{"formula": "3C-silicon carbide", "sg": "No. 216", "lab value": "band gap = 2.4 eV (3C, 300 K)", "xc": "HSE06@PBE", "calculated energy band gap [eV]": 2.3}
{"formula": "MoReS4", "sg": "No. 164", "case": "at p = 2 GPa", "xc": "PBE+D3(BJ)", "ΔV/V0 [%]": -3.237}
{"formula": "KNaI2", "sg": "No. 166", "case": "(0001) plane strained biaxially by -1.5%", "xc": "RPBE", "strain energy [meV atom⁻¹]": 1.215, "mean biaxial stress (tension positive) [GPa]": -0.287}
{"formula": "SnGeSi14", "sg": "No. 111", "xc": "PET-MAD-S 1.6 (machine-learned potential)", "K0 [GPa]": 82}
{"formula": "VAlO3", "sg": "No. 155", "case": "+1% [11-20] uniaxial strain", "xc": "revPBE", "magnetic moment per atom [μB/atom]": 0.4}
{"formula": "Bi2AlFeO6", "sg": "Amm2", "xc": "revTPSS", "max. atomic spin moment ms [μ_B]": 3.933}
{"formula": "Cd2Mg3S4Te", "sg": "No. 160", "xc": "PET-OMat-S (machine-learned potential)", "remark": "without LO-TO splitting", "highest phonon wavenumber at q = 0 (without LO–TO splitting) [cm-1]": 355}
{"formula": "ZrNbC2", "sg": "No. 166", "case": "+1.5% strain along [0001], no Poisson relaxation", "xc": "optB88-vdW", "N(EF) [states/eV per atom]": 0.348, "avg. Fermi velocity vF [10⁵ m/s]": 6.491}
{"formula": "Mg2GaAl3O8", "sg": "No. 8", "xc": "PBEsol", "shortest center-to-vertex distance in the O coordination polyhedron [Å]": 1.758, "distance from O to its farthest first-shell neighbor [Å]": 2.038}
{"formula": "MgZnO2", "sg": "No. 25", "xc": "PBEsol", "lowest zone-center optical phonon frequency (negative if imaginary) [cm-1]": 112.6, "average high-frequency dielectric constant": 4.157}
{"formula": "La2CoSnO6", "sg": "Fm-3m", "xc": "LDA", "calculated energy band gap [eV]": 0.0}
{"formula": "TiAu3Al8", "sg": "C222", "xc": "SCAN", "density of states within about 0.4 eV of the Fermi energy [states/eV per atom]": 0.365}
{"formula": "InAlP2", "sg": "No. 115", "case": "-1% [001] uniaxial strain", "xc": "PBEsol", "lowest zone-center optical phonon frequency (negative if imaginary) [cm-1]": 95.90}
{"formula": "RuCo", "sg": "No. 166", "xc": "PBEsol", "remark": "not the ground state", "density of states within about 0.2 eV of the Fermi energy [states/eV per atom]": 1.394, "avg. Fermi velocity vF [10⁵ m/s]": 4.039, "spin polarization ratio near the Fermi energy [%]": 2.75, "max. atomic spin moment ms [μ_B]": 0.617}
{"formula": "CdZnO2", "sg": "R3m", "case": "-1.5% biaxial strain in the (10-10) plane", "xc": "PBE", "remark": "doubtful: the gap is so narrow that the bands may be crossed or inverted", "calculated direct band gap [eV]": 0.019}
{"formula": "silver(II) oxide", "sg": "No. 131", "case": "+1.6% biaxial (001) strain at constant perpendicular cell length", "xc": "r2SCAN", "lowest zone-center optical phonon frequency (negative if imaginary) [cm-1]": 118.5}